Computed values

Formula	Symmetry	Case	Theory	Remark	Result
orthorhombic iridium bismuth oxide (IrBi₃O₇)	#63	substitutional N impurity at the O site (N_O) (site 2 of 4), 1 of 28 replaced	DFT (r2SCAN)	-	D(E) averaged from about 0.4 eV below to about 0.4 eV above EF 0.274 states/eV per atom
monoclinic calcium palladium germanide (CaPdGe)	#14	(010) facet, t_film = 5.7 Å	DFT (LDA)	-	work function Φ 3.39 eV
monoclinic iridium nickel tin germanide (Ir₇NiSn₂Ge₂)	#8	-	HSEsol	-	computed electronic band gap 0.00 eV
trigonal scandium titanium tin nitride (ScTiSnN)	#164	neutral Sn-on-Ti antisite (Sn_Ti), 32-site supercell, all Δμ = 0 relative to the elemental phases	r2SCAN+SOC	doubtful: it includes the strain energy of another functional's geometry	E_form 5.00 eV
monoclinic PtPdTeSe₃(010) slab	#7	t_film = 12.0 Å	DFT-PBEsol	-	computed electronic band gap 0.00 eV
monoclinic ordered AlP₀.₄As₀.₆(100) slab	#5	t_film = 13.3 Å	BEEF-vdW	-	EA 4.66 eV
CaAg2Ga2	P4/nmm	(100) surface, 4.3 Å film	hybrid DFT (HSE06)	-	work function Φ 3.90 eV
hexagonal strontium ruthenium germanide (SrRuGe₃)	#194	neutral Ge vacancy (V_Ge), periodic cell with 30 atoms	DFT (r2SCAN)	doubtful: the average over energy may be far from the value at the Fermi level itself, and can even change the other way	D(E) averaged from about 0.4 eV below to about 0.4 eV above EF 0.356 states/eV per atom
calcium iridium gallium silicide (CaIr₂GaSi)	-	(100) slab, slab thickness of about 8 Å, surface indexed in the ordered cell	DFT-PBEsol	-	work function Φ 4.22 eV
rhombohedral titanium tin platinum sulfide (TiSnPtS₆)	#146	-	rVV10	doubtful: the cell is unstable against strain in DFT	C11 -58.35 GPa; C12 208.6 GPa; C13 18.57 GPa; C33 33.16 GPa; C44 5.89 GPa
Cs2SnCl6	P-3m1	neutral Sn interstitial, 27-atom cell	hybrid DFT (HSE06)	-	maximum host-atom displacement 0.599 Å
tetragonal cobalt platinum silicide (Co₂PtSi₂)	#127	(100) facet, t_film = 16.5 Å	DFT (LDA)	doubtful: a missing or small moment may come from starting with too little spin, or none	work function Φ 5.13 eV